DFT results

TaPtSe4 in C2/m, P = 4 GPa by DFT-LDA → atomic volume 20 A^3/atom
As2SeS2, 2D sheet, ε_biax = -1% in plane by HSE → E_vac − E_CBM 3.4 eV
BaAl2TiO6 in R32 by GGA-PBEsol → atomic volume 11 A^3/atom
ScSb3Se3Te3 in R3m by SevenNet-0+D3(BJ) (machine-learned potential) (remark: without LO-TO splitting) → highest phonon wavenumber at q = 0 (without LO–TO splitting) 222 cm-1
NaCaIn3P4 in P-43m, with the lattice vectors of NaSrIn3P4 by PBE+D4 (remark: doubtful; without LO-TO splitting) → highest phonon wavenumber at q = 0 (without LO–TO splitting) 346 cm-1
Mg2MnSe3 in C2/m, -1% isotropic strain within the (100) plane by DFT-LDA → maximum atom-resolved spin moment 4.561 μ_B
MgSn5O6 in P4mm, -0.8% isotropic strain within the (001) plane by r²SCAN+D3(BJ) → calculated E_g 0.4 eV
TiZrGeSi3 in C222 by GGA-PBEsol → electronic DOS in a window of about ±0.4 eV centered on the Fermi energy 0.347 states/eV per atom
CuAu-ordered GaAlN2 by GGA-PBE → atomic volume 11 A^3/atom
Ga2Al2Sb3As in Pm by GGA-PBE → relative energy vs. Fmm2 ordering -0.430 meV per atom
Hf2N2S in P-3m1 by WC → average electron effective mass 0.43 m_0
Mg4As2O9 in P-3c1, on the lattice of Mg4Ta2O9 by r²SCAN → calculated smallest valence-to-conduction band gap at the same k-point 3.173 eV
LaNdO3 in P3m1 by SevenNet-0+D3(BJ) (machine-learned potential) → atomic volume 16 A^3/atom
Cd2SSe in P4/mmm by HSEsol → calculated E_g 0.3 eV
Na3LiCr2O6 in C2/m by r²SCAN → maximum atom-resolved spin moment 2.100 μ_B
Nb3Cu in Pm-3m, with the lattice vectors of Zr3Cu by r²SCAN → average nearest-neighbor distance ⟨d_NN⟩ 3.042 Å, average distance from the Nb site to its 12 nearest neighbors 3.042 Å
Sn4C3Ge in P63mc by LAK (remark: doubtful: it includes the strain energy of another functional's geometry) → formation energy per atom 0.8 eV atom⁻¹
YTaO4 in P-4m2 by DFT-LDA (remark: doubtful) → average electron effective mass 0.62 m_0
Si4CGe3 in Amm2 by GGA-PBEsol (remark: doubtful) → electronic DOS in a window of about ±0.2 eV centered on the Fermi energy 0.134 states/eV per atom
GaSb, [110] axis strained uniaxially by +3% by MACE-MPA-0 (machine-learned potential) → atomic volume 30 A^3/atom
BaCd2P2 in P-3m1 by GGA-PBE → bulk modulus B_0 51 GPa
Sn2SSe3, 2D sheet by HSE06@PBE → calculated E_g 1.4 eV
SnGeO4 in Cmmm, +3% uniaxial strain along [001], other dimensions held by PET-MAD-S 1.6 (machine-learned potential) → lowest Γ-point phonon frequency excluding acoustic modes (imaginary reported as negative) 155.4 cm-1
MgZnGe2O6 in R3, +2% (0001) biaxial strain, out-of-plane dimension fixed by HSE06@PBE → calculated smallest valence-to-conduction band gap at the same k-point 4.508 eV